Simulation summary

When Ni_W in ReO3-type WO3 (1 in 8) is calculated with DFT-r2SCAN, the lattice parameter a is 3.782 Å, the average bond length at the dopant site (6 nearest neighbors) is 1.896 Å and the relative change in volume per atom is -1.116 %.

When RuCo2Ni2Al5 in P4mm, No. 99 is calculated with DFT-PBEsol (remark: without LO-TO splitting), the top zone-centre optical mode is 407 cm⁻¹.

When Pd substituting for Si in SiO2 in P6322 (1 in 12) is calculated with HLE17, the total spin moment per cell is 4 Bohr magnetons and the highest spin moment of any atom is 1.690 Bohr magnetons.

When Ba substituting for La in LaCuO3 in R-3c (1 in 8) is calculated with PBEsol+U, the density of electronic states g(E) within roughly 0.4 eV on either side of the Fermi level is 0.266 states/eV per atom.

We ran r2SCAN+SOC on Ba2Ti5O9 in P4/mmm, No. 123 and found that its density of electronic states g(E) within roughly 0.4 eV on either side of the Fermi level is 0.342 states/eV per atom.

We ran DFT (LDA) on Mg4IrPtIn2 in P-6m2, No. 187 and found that its density of electronic states g(E) within roughly 0.2 eV on either side of the Fermi level is 0.496 states/eV per atom.

When NbW2Ge2Si4 in I4mm, No. 107 is calculated with DFT-r2SCAN, the cell volume per atom is 14 A^3/atom.

We ran DFT-HSE06 on Cs2HgTe2 in Ibam and found that its mass per unit volume is 5.094 g cm⁻³, its nearest-neighbor distance averaged over all atoms is 3.276 Å, its lattice parameter a is 7.965 Å, its cell length b is 15.48 Å, its unit cell dimension c is 7.630 Å and its average distance from Hg to its 4 nearest neighbors is 2.898 Å.